DFT results

N at the asymmetric 52.2° grain boundary (3 -4 0)/(2 -11 10) (Σ75) in fcc Cu, lowest arrangement found, 4.17 solute atoms per nm² by r2SCAN + Landauer transport (remark: this method missed its lab check on pure metals' clean boundaries; the solute changed the boundary's structure) → increase in resistance-area product over the clean boundary 0.512 fΩ m², area-normalized resistance 0.708 fΩ m², average probability of electron reflection 45.3 %, G/A (Landauer) 0.6392 ×10¹⁵ S/m²
hydrogen at a Σ3 (110) twist grain boundary in body-centered cubic molybdenum, interstitial, 4.75 solute atoms per nm² by PBEsol + Landauer transport (remark: the same calculation in r2SCAN missed its lab check on pure metals' clean boundaries; may not be converged) → increase in resistance-area product over the clean boundary 0.084 fΩ m², area-normalized resistance 0.825 fΩ m², average probability of electron reflection 49.7 %, G/A (Landauer) 0.6023 ×10¹⁵ S/m²
W on the Si site at the Σ11 (113)[1-10] symmetric tilt grain boundary of fluorite-structured CoSi2, 2.13 solute atoms per nm² by PBEsol + Landauer transport (remark: the same calculation in r2SCAN missed its lab check on pure metals' clean boundaries; may not be converged) → increase in resistance-area product over the clean boundary 2 fΩ m², area-normalized resistance 3.87 fΩ m², average probability of electron reflection 75.8 %, G/A (Landauer) 0.1958 ×10¹⁵ S/m²
Cl at the asymmetric 70° grain boundary (10 -6 -4 1)/(8 -6 -2 -9) in hcp Ru, lowest arrangement found, 3.97 solute atoms per nm² by LAK + Landauer transport (remark: the same calculation in r2SCAN missed its lab check on pure metals' clean boundaries; the solute changed the boundary's structure) → increase in resistance-area product over the clean boundary 0.263 fΩ m², area-normalized resistance 1.03 fΩ m², electron reflection coefficient R (mean), (10 -6 -4 1) side incidence 59.5 %, electron reflection coefficient R (mean), (8 -6 -2 -9) side incidence 64.3 %, G/A (Landauer) 0.6021 ×10¹⁵ S/m²